* MoOCl3 on Mo(110) with 14.3 preadsorbed Zn atoms per nm², 1.12 nm² of surface per periodic cell: RPBE//rev-vdW-DF2 (remark: the same calculation in rev-vdW-DF2 missed its lab check on clean surfaces) adsorption energy, with more negative values meaning stronger binding -0.43 eV
* densified amorphous SiO2, reaction Si-O + NH3 → Si-NH2 + H-O of one molecule with one Si-O bond, mean over 3 typical bonds: r2SCAN on r2SCAN+rVV10 geometries (remark: barely checked against measurements; the glass is a bond-switching model; probably about 0.2 eV too low, to judge by coupled cluster on molecules; at some sites the attacked bond doesn't fully break; at some sites a higher saddle may lie on the way; at some sites it includes the molecule's move from another atom, where it may react more easily) transition-state energy above the molecule's lowest state beside the bond 2.15 eV